Calculated properties

a mean-field microkinetic model on RPBE//rev-vdW-DF2 (worse than guessing on published processes) predicts that thermally activated ALD of rhodium on Rh(211) with [RhCp(η4-butadiene)] in the first half-cycle and O$_3$ in the second (doses: 10 Pa for 2 s then 100 Pa for 10 s, with 5 s purges) (remark: this model missed its lab check; every site acts as a step edge in the model; the precursor already loosens a ligand as it lands; the model has no sink for the precursor's carbon, so any that stays limits growth; crowding rests on a rough rule; saturation is unsure, as dense layers rebuild the surface) has a lowest temperature of the ALD window (scanned from 50 to 400 °C) of 250 °C.